DFT results

LAK on r2SCAN geometries predicts that an O atom (bonded to 3 In; 3.64 Å from the defect) at interstitial H (charge -1; as a hydroxyl; nearest metals Ga at 2.6 Å, Zn at 2.6 Å, Ga at 2.7 Å, Zn at 2.7 Å and In at 3.0 Å) in amorphous InGaZnO4 (cooled at 270 K/ps) (remark: such values missed their lab check; a learned potential made the glass; it may ionize in a larger cell; metals trap two of the electrons, and in HSE06 such forms are almost never as stable as charge +1; includes a lasting rearrangement of the glass) has a quadrupole coupling C_Q of ¹⁷O of 5.18 MHz.
rev-vdW-DF2 gives release of N,N'-dimethylacetamidinate from adsorbed Al(Me-amd)(C₂H₅)₂ as Me-amd*, leaving Al(C₂H₅)₂*, on Al/Ir-terminated IrAl(110) (Me-amd: N,N'-dimethylacetamidinate) (remark: this method puts whole depositions too far uphill) a reaction energy (each species adsorbed separately) of -0.12 eV.
HSE06 predicts that a substitutional Al impurity at the Si site in 4H-SiC (4H polytype, charge 0, spin 1/2, on the hexagonal site of Si, about C1 symmetry, nucleus: C with 4 Si at 1.88 to 1.90 Å, 3.01 Å from the atom with the most spin) (remark: the cell is far too small for this state; sensitive to the k-mesh; rough, as it's sensitive to the k-mesh) has an isotropic ¹³C hyperfine coupling a of 4.39 MHz and an axial ¹³C hyperfine coupling b (A∥ = a + 2b) of 6.39 MHz.
HSE06-D3(BJ)//r2SCAN+rVV10 predicts that the reaction O-H* + HfCp(NMe2)3 → O-Hf(C5H5)(NMe2)2* + HNMe2 (HfCp(NMe2)3 = (cyclopentadienyl)tris(dimethylamido)hafnium) at a full inhibitor layer of CF3COOH (bound by CF3COOH + OH* → C2O2F3* + H2O; 4.2 per nm²) on OH-terminated amorphous HfO₂ (6.7 OH nm⁻²) (1.19 nm² supercell) (remark: not checked against measurements; a surface atom is drawn up, over an unknown barrier; one patch of a glass that a learned potential made) has a reaction energy (from the separated reactants to the adsorbed products) of -0.20 eV and a reaction energy (from the separated reactants to the separated products) of 0.15 eV.